Simulation summary

compound & theory & remark & result \\
\hline
individual Rh adatom on top of the second pseudomorphic Rh layer on Cu(111) & transition-state theory on RPBE & not checked against measurements; the adatom is partly embedded, or the surface buckles under it; probably depends on the cell's size; the added element's arrangement is assumed; the prefactor is assumed, and may be tenfold off; only a scale, as the barrier is under 3 kT & k_hop,2 per path, second-easiest direction (T = 250 °C) 8.1e+11 s⁻¹; k_hop,2 per path, second-easiest direction (T = 400 °C) 1.9e+12 s⁻¹ \\
one adsorbed H atom on an W(100) substrate & transition-state theory on PBEsol with r²SCAN+rVV10's prefactor & the same calculation in r2SCAN+rVV10 missed its lab check on barriers & k_hop,2 per path, second-easiest direction (T = 25 °C) 130000 s⁻¹; k_hop,2 per path, second-easiest direction (T = 100 °C) 6e+06 s⁻¹; k_hop,2 per path, second-easiest direction (T = 250 °C) 5e+08 s⁻¹; k_hop,2 per path, second-easiest direction (T = 400 °C) 6e+09 s⁻¹ \\
single Ag adatom on clean InP(110) & transition-state theory on r²SCAN+rVV10 & this method missed its lab check on barriers & k_hop,2 per path, second-easiest direction (T = 25 °C) 0.00077 s⁻¹; k_hop,2 per path, second-easiest direction (T = 100 °C) 0.89 s⁻¹; k_hop,2 per path, second-easiest direction (T = 250 °C) 2800 s⁻¹; k_hop,2 per path, second-easiest direction (T = 400 °C) 240000 s⁻¹ \\
a single Mn adatom on bare cubic TaN(100), distorted & transition-state theory on r²SCAN+rVV10 with rev-vdW-DF2's prefactor & this method missed its lab check on barriers; the slab's magnetism may be an artefact; a soft, vacancy-free slab, unlike the real crystal; the prefactor is assumed, and may be tenfold off & k_hop,2 per path, second-easiest direction (T = 25 °C) 1.2e+06 s⁻¹; k_hop,2 per path, second-easiest direction (T = 100 °C) 2.2e+07 s⁻¹; k_hop,2 per path, second-easiest direction (T = 250 °C) 6e+08 s⁻¹; k_hop,2 per path, second-easiest direction (T = 400 °C) 3.7e+09 s⁻¹ \\
single Zn atom adsorbed on the pristine β-Mo2N(001) surface & transition-state theory on rev-vdW-DF2 & the same calculation in r2SCAN+rVV10 missed its lab check on barriers & k_hop,2 per path, second-easiest direction (T = 25 °C) 47 s⁻¹; k_hop,2 per path, second-easiest direction (T = 100 °C) 10000 s⁻¹; k_hop,2 per path, second-easiest direction (T = 250 °C) 4.6e+06 s⁻¹; k_hop,2 per path, second-easiest direction (T = 400 °C) 1.4e+08 s⁻¹ \\